Calculated properties

## GeNiY(011) surface [Imm2]
DFT (r2SCAN) results
r2SCAN E_ads(CH4, molecular): -0.17 eV

## Ag2CdSiSe3S [Cm], (010) surface
DFT (r2SCAN) results
r2SCAN E_ads(CH4, molecular): -0.16 eV

## N2NbY(111) surface [Pnma]
DFT (r2SCAN) results
r2SCAN E_ads(CH4, molecular): -0.20 eV

## Y3Zr2Sn2Sb [I4/mmm], (001) surface
DFT (r2SCAN) results
r2SCAN E_ads(CH4, molecular): -0.18 eV

## Bi14Rh3(111) surface [Fddd]
DFT (r2SCAN) results
r2SCAN E_ads(CH4, molecular): -0.19 eV

## Ni4B3 [C2/c], (11-1) surface
DFT (r2SCAN) results
r2SCAN E_ads(CH4, molecular): -0.19 eV

## Au8Co12IrNi12(0001) surface [P-3]
DFT (r2SCAN) results
r2SCAN E_ads(CH4, molecular): -0.16 eV

## Pd17Se14(100) surface [Cmmm]
DFT (r2SCAN) results
r2SCAN E_ads(CH4, molecular): -0.12 eV

## BaBi17Mg18Na17Rh(001) surface [Cm]
DFT (r2SCAN) results
r2SCAN E_ads(CH4, molecular): -0.12 eV

## GaRu2Sc4Zn(100) surface [P4/mmm]
DFT (r2SCAN) results
r2SCAN E_ads(CH4, molecular): -0.14 eV

## GeRh3Tm2(01-12) surface [R-3m]
DFT (r2SCAN) results
r2SCAN E_ads(CH4, molecular): -0.25 eV

## Be18Te18Zr19(001) surface [Pmm2]
DFT (r2SCAN) results
r2SCAN E_ads(CH4, molecular): -0.26 eV